Computed values

Calculations on the reaction B-N + HF → B-F + H-N of one molecule with one B-N bond in a-SiBCN (8 at.% H, Si28B24N54C8H10 supercell) (at one 1.46 Å bond picked as typical, with the attacked B bonded to 3 N, and the leaving N to 1 B and 2 Si at angles of 81° and 83° to the bond, with the molecule beside it, before it reacts) with r2SCAN+rVV10 (remark: the glass is a bond-switching model) yield an internuclear distance r between the attacked boron and the leaving nitrogen of 1.49 Å, a distance between the attacked B and the F of the molecule of 2.41 Å, a distance between the F of the molecule and the transferred H of 0.98 Å and a distance between the leaving N and the transferred H of 1.72 Å.